DFT results

V2Hf2C3 [C2/m] was studied in r²SCAN, where its elongation of the Wulff shape equals 1.06, its flatness of the Wulff construction equals 1.03, its area fraction of the dominant facet family in the Wulff shape equals 64 %, its area-weighted mean surface energy from the Wulff construction equals 2.23 J/m², its 5 nm particle formation energy equals -0.599 eV atom⁻¹ and its sphericity of the equilibrium crystal shape equals 0.84.
Within r2SCAN+rVV10, NbRuP [Pnma] is found to have an elongation of the Wulff shape of 1.01, a flatness of the Wulff construction of 1.02, an area fraction of the dominant facet family in the Wulff shape of 36 %, an area-weighted mean surface energy from the Wulff construction of 2.592 J/m², a 5 nm particle formation energy of -0.656 eV atom⁻¹ and a sphericity of the equilibrium crystal shape of 0.94.
Within r²SCAN, TaTi7C8 [Fm-3m] is found to have an elongation of the Wulff shape of 1, a flatness of the Wulff construction of 1, an area-weighted mean surface energy from the Wulff construction of 1.755 J/m² and a 5 nm particle formation energy of -0.812 eV atom⁻¹.
AlTe [I4/mmm] was studied in r2SCAN+rVV10, where its elongation of the Wulff shape equals 1, its flatness of the Wulff construction equals 1.28, its area fraction of the dominant facet family in the Wulff shape equals 76 %, its area-weighted mean surface energy from the Wulff construction equals 0.248 J/m², its 5 nm particle formation energy equals -0.204 eV atom⁻¹ and its sphericity of the equilibrium crystal shape equals 0.91.
Within r2SCAN+rVV10, GaZn2NaTe4 [I-42m] is found to have an elongation of the Wulff shape of 1.04, a flatness of the Wulff construction of 1, an area fraction of the dominant facet family in the Wulff shape of 45 %, an area-weighted mean surface energy from the Wulff construction of 0.35 J/m², a 5 nm particle formation energy of -0.474 eV atom⁻¹ and a sphericity of the equilibrium crystal shape of 0.93.
Within r2SCAN+rVV10, Mg5SeS4 [I4/mmm] is found to have an elongation of the Wulff shape of 1, a flatness of the Wulff construction of 1.09, an area fraction of the dominant facet family in the Wulff shape of 64 %, an area-weighted mean surface energy from the Wulff construction of 0.559 J/m², a 5 nm particle formation energy of -1.549 eV atom⁻¹ and a sphericity of the equilibrium crystal shape of 0.81.
WDyB4 [Pbam] was studied in r2SCAN+rVV10, where its elongation of the Wulff shape equals 1.045, its flatness of the Wulff construction equals 1.03, its area fraction of the dominant facet family in the Wulff shape equals 37 %, its area-weighted mean surface energy from the Wulff construction equals 2.91 J/m², its 5 nm particle formation energy equals -0.425 eV atom⁻¹ and its sphericity of the equilibrium crystal shape equals 0.93.
Within r²SCAN, Sc5Sb4Se [Immm] is found to have an elongation of the Wulff shape of 1.01, a flatness of the Wulff construction of 1.004, an area-weighted mean surface energy from the Wulff construction of 0.53 J/m², a 5 nm particle formation energy of -1.139 eV atom⁻¹ and a sphericity of the equilibrium crystal shape of 0.81.
Sc5O6 [C2/m] was studied in r²SCAN, where its elongation of the Wulff shape equals 1.05, its flatness of the Wulff construction equals 1, its area fraction of the dominant facet family in the Wulff shape equals 43 %, its area-weighted mean surface energy from the Wulff construction equals 1.238 J/m², its 5 nm particle formation energy equals -3.308 eV atom⁻¹ and its sphericity of the equilibrium crystal shape equals 0.91.
Zr7N8 [P-1] was studied in r²SCAN, where its elongation of the Wulff shape equals 1.01, its flatness of the Wulff construction equals 1.037, its area fraction of the dominant facet family in the Wulff shape equals 30 %, its area-weighted mean surface energy from the Wulff construction equals 1.47 J/m², its 5 nm particle formation energy equals -1.716 eV atom⁻¹ and its sphericity of the equilibrium crystal shape equals 0.83.
TlAs [C2/m] was studied in r2SCAN+rVV10, where its elongation of the Wulff shape equals 1.09, its flatness of the Wulff construction equals 1.4, its area fraction of the dominant facet family in the Wulff shape equals 28 %, its area-weighted mean surface energy from the Wulff construction equals 0.353 J/m², its 5 nm particle formation energy equals 0.077 eV atom⁻¹ and its sphericity of the equilibrium crystal shape equals 0.90.
TaYC2 [R-3m] was studied in r2SCAN+rVV10, where its elongation of the Wulff shape equals 1.04, its flatness of the Wulff construction equals 1, its area fraction of the dominant facet family in the Wulff shape equals 98 %, its area-weighted mean surface energy from the Wulff construction equals 1.59 J/m², its 5 nm particle formation energy equals -0.470 eV atom⁻¹ and its sphericity of the equilibrium crystal shape equals 0.81.